At the LDA level, CdSnO2 in P21/m (remark: doubtful: it includes the strain energy of another functional's geometry) shows a formation energy of -1.31 eV/atom.

At the PBEsol level, Zn2MnLa in #123 (using the LaMnAu2 cell parameters) shows a density of states within about 0.2 eV of the Fermi level of 0.827 states/eV per atom, a mean Fermi velocity of 3.307 10⁵ m/s, a spin polarisation near the Fermi level of -20.44 % and a largest spin moment on one atom of 3.541 μB.

At the PBEsol level, a sheet of ordered TiS0.5Se1.5 (uniaxial strain of -0.75% in the sheet plane, transverse to the shortest primitive vector) shows a work function of 5.36 eV.

According to LDA, Zn4S3Se in P3m1 has a computed smallest direct gap of 1.534 eV.